The reaction [C2H3O2]* + Ru(acac)2(CO)2 → [C2H3O2]Ru(acac)2(CO)* + CO (Ru(acac)2(CO)2 = bis(acetylacetonato)dicarbonylruthenium) at a full inhibitor layer of acetic acid (bound by AcOH + OH* → C2H3O2* + H2O; 3.4 per nm²) on amorphous SiO2 with 4.1 OH per nm² (1.45 nm² cell, gas at 10 Pa) was studied in transition-state theory on ωB97M-V//r²SCAN+rVV10 (remark: not checked against measurements; an unconfirmed saddle; crowded by its periodic images; one patch of a glass that a learned potential made; the slab has a lower form; with estimated vibrations), where its log10 k_fwd (k_fwd in s⁻¹, adsorbed reactant) at 250 °C equals -8.9.